Calculations on the reaction OH* + NH3 → NH2* + H2O (surface group's replacement) on low-cristobalite SiO<sub>2</sub>(101) carrying 4.9 single (Q³) SiOH groups per 100 Å² (A<sub>cell</sub> = 1.63 nm²) with transition-state theory on rev-vdW-DF2//r2SCAN+rVV10 (remark: not checked against measurements; a higher saddle may lie on the way) yield a log10(k<sub>f</sub>/s⁻¹) at 300 °C starting from the adsorbed pre-reaction complex of -3.1 and a log10(k<sub>f</sub>/s⁻¹) at 400 °C starting from the adsorbed pre-reaction complex of -1.0.